Calculated properties

- Cu (copper) (Fm-3m), atomic iodine adsorbed on the (111) surface, iodine coverage of one atom per 7.6 Å of step, on unreconstructed vicinal (332) with terraces of width 11.7 Å and close-packed B steps exposing triangular microfacets: RPBE on rescaled PBEsol geometries (remark: the same calculation in r2SCAN+rVV10 missed its lab check) binding energy to the step (from its best terrace site to its best step site, positive if it gathers at steps) 0.23 eV, change in the step energy per length (on moving the I from the terrace to the step) -30 meV/Å, log10 of the ratio of its best step site's occupancy to its best terrace site's (dilute Boltzmann estimate at 25 °C) 3.9, log10 of the ratio of its best step site's occupancy to its best terrace site's (dilute Boltzmann estimate at 200 °C) 2.5, log10 of the ratio of its best step site's occupancy to its best terrace site's (dilute Boltzmann estimate at 400 °C) 1.7